| formula | case | theory | remark | result |
|---|---|---|---|---|
| 2×1-reconstructed Si(001), otherwise Cl-terminated | reaction AsH3(g) → AsH2* + H* (dissociative adsorption) at the two atoms of one dimer (bare Si and bare Si), slab model with a 2.36 nm² lateral cell | r2SCAN+rVV10 | - | ZPE shift of the forward reaction barrier, from the adsorbed state -0.09 eV; ZPE(TS) − ZPE(separated reactants) 0.00 eV; ZPE correction to the adsorption energy of the unreacted adsorbed state 0.09 eV; ΔZPE of reaction (separated reactants → product) 0.07 eV |
| SiO2(101) surface (α-cristobalite) bearing 4.9 OH/nm² as single silanols | reaction Y-O-H* + Hf(NMe2)4 → Y-O-Hf(NMe2)3* + HNMe2 (next cycle's ligand exchange; following O-H* + YCp3 → O-Y(C5H5)2* + CpH and then O-Y(C5H5)2* + H2O → O-Y(C5H5)(OH)* + CpH and then O-Y(C5H5)(OH)* + H2O → O-Y(OH)2* + CpH; the grafted Y is bonded to three O and one OH of the surface), slab model with a 1.63 nm² lateral cell | r2SCAN+rVV10 | a surface group had already gained or lost an atom, unlike in the equation; the reference surface relaxed to a lower form; the starting fragment isn't quite the equation's | ZPE shift of the forward reaction barrier, from the adsorbed state -0.08 eV; ZPE(TS) − ZPE(separated reactants) -0.05 eV; ZPE correction to the adsorption energy of the unreacted adsorbed state 0.03 eV |
| otherwise H-terminated 4H-SiC(0001) with bilayer steps | reaction H(g) + F* → HF(g) (abstraction by a radical) at a surface C atom at a step's edge, neighbouring C atom carrying H, lateral cell area 2.62 nm² | r2SCAN+rVV10 | - | ZPE shift of the forward reaction barrier, from the adsorbed state 0.00 eV; ZPE(TS) − ZPE(separated reactants) 0.02 eV; ZPE correction to the adsorption energy of the unreacted adsorbed state 0.03 eV; zero-point correction to ΔE_rxn, from the separated reactants to the separated products 0.18 eV |
| biaxially strained (+1.5%) clean Ge(001)-(2×1) | reaction SiH3CH3(g) → SiH2CH3* + H* (dissociative adsorption) at the two atoms of one dimer (bare Ge and bare Ge), slab model with a 2.64 nm² lateral cell | r2SCAN+rVV10 | - | ZPE shift of the forward reaction barrier, from the adsorbed state -0.05 eV; ZPE(TS) − ZPE(separated reactants) -0.03 eV; ZPE correction to the adsorption energy of the unreacted adsorbed state 0.02 eV; ΔZPE of reaction (separated reactants → product) 0.03 eV |
| monolayer h-BN | etch step F2(g) → F (near the surface, with no covalent bond to it) + F (on 1 B) (F2 breaking its F-F bond), simulation box with 1.35 nm² in-plane area | r2SCAN+rVV10 | - | zero-point energy term ΔZPE in the reaction barrier from the adsorbed state -0.04 eV; ΔZPE (separated reactants → TS) -0.03 eV; zero-point energy correction to the adsorption energy prior to reaction 0.01 eV |
| clean Si(001)-2×1 terminated by a monolayer of Ge | reaction SiHCl3(g) → SiHCl2* + Cl* (dissociative adsorption; the two halves go to the two atoms of one dimer) at whichever two nearby dimer atoms give the lowest path (bare Ge and bare Ge), slab model with a 2.36 nm² lateral cell | r2SCAN+rVV10 | - | ZPE shift of the forward reaction barrier, from the adsorbed state -0.02 eV; ZPE(TS) − ZPE(separated reactants) -0.01 eV; ZPE correction to the adsorption energy of the unreacted adsorbed state 0.01 eV; ΔZPE of reaction (separated reactants → product) 0.01 eV |
| fluorinated α-Al2O3(0001), with 10.2 F per nm² | ligand transfer F* + AlCl(CH3)2 → CH3* + AlFCl(CH3), which hands CH3 to a top Al atom (originally bonded to 2 O and 2 F), 1.37 nm² cell | r2SCAN+rVV10 | the starting site has a lower form | difference in zero-point energy between the transition state and the adsorbed state (TS minus adsorbed) 0.00 eV; ΔZPE of the transition state relative to the separated reactants 0.04 eV; ZPE correction to the adsorption energy before reaction 0.04 eV; change in zero-point energy from the separated reactants to the separated products 0.01 eV |
| hydroxylated wurtzite ZnO(0001), with 5.6 bridging OH per nm² | reaction O-H* + SiH2Cl2 → O-SiH2Cl* + HCl (first ligand exchange), 1.08 nm² cell | r2SCAN+rVV10 | a more strongly bound state lies off this path; the polar slab has an unscreened field; the saddle covers only part of the step | ZPE shift of the forward reaction barrier, from the adsorbed state -0.03 eV |
| fluorinated rutile GeO2(110), with 5.6 terminal F and 5.6 bridging F per nm² | etch step *GeF2 + HCl(g) → *GeF2-Cl + H (on 1 O) (HCl splitting its H-Cl bond), at a site with one Ge that starts bonded to O at 1.84, O at 1.84, O at 1.86, O at 1.86, F at 1.92 and F at 1.92 Å, 1.07 nm² cell | r2SCAN+rVV10 | sensitive to the slab's thickness | zero-point energy term ΔZPE in the reaction barrier from the adsorbed state 0.03 eV; ΔZPE (separated reactants → TS) 0.06 eV; zero-point energy correction to the adsorption energy prior to reaction 0.03 eV |
| GaN(10-10) with Ga-NH2 and N-H surface groups, one on each top Ga and N atom | reaction NH2* + H2S → SH* + NH3 (surface group's replacement), slab model with a 0.99 nm² lateral cell | r2SCAN+rVV10 | the saddle covers only a later part of the step | zero-point-energy correction to the energy barrier from the initial state of the path 0.02 eV; ZPE(TS) − ZPE(separated reactants) 0.17 eV |
| Ru(0001) with 4.0 F/nm² on the terrace | etch step *RuO2F + *F → RuO2F2(g) (the Ru is an adatom, and takes F from the terrace), periodic surface cell, 1.01 nm² in area | r2SCAN+rVV10 | a structure isn't fully relaxed | zero-point energy correction to the barrier height -0.01 eV |
| H-passivated AlN(000-1) | reaction H(g) + H* → H2(g) (abstraction by a radical) at a surface N atom, three out of four top-layer atoms carry H, 1.00 nm² simulation cell | r2SCAN+rVV10 | - | ZPE shift of the forward reaction barrier, from the adsorbed state -0.05 eV; ZPE(TS) − ZPE(separated reactants) -0.04 eV; ZPE correction to the adsorption energy of the unreacted adsorbed state 0.00 eV; zero-point correction to ΔE_rxn, from the separated reactants to the separated products -0.04 eV |
| β-Si3N4(0001) slab capped with 6.0 NH2/nm² and 6.0 NH/nm² | etch step (*N)2(*NH)Si(CF3) + HF(g) → (*N)2SiF(CF3) + *NH2 (HF breaking the Si-N back bond (to *NH)), simulation box with 1.50 nm² in-plane area | r2SCAN+rVV10 | - | zero-point energy term ΔZPE in the reaction barrier from the adsorbed state 0.06 eV; ΔZPE (separated reactants → TS) 0.11 eV; zero-point energy correction to the adsorption energy prior to reaction 0.05 eV; ΔZPE of reaction, from isolated reactants to product 0.11 eV |
| clean GaAs(110) | reaction AsH3(g) → AsH2* + H* (dissociative adsorption; AsH2 goes to the Ga atom and H to the As atom) at two top atoms that surface each other across a trough (bare Ga and bare As), 1.35 nm² cell | r2SCAN+rVV10 | - | ZPE shift of the forward reaction barrier, from the adsorbed state -0.10 eV; ZPE(TS) − ZPE(separated reactants) -0.04 eV; ZPE correction to the adsorption energy of the unreacted adsorbed state 0.06 eV; ΔZPE of reaction (separated reactants → product) 0.04 eV |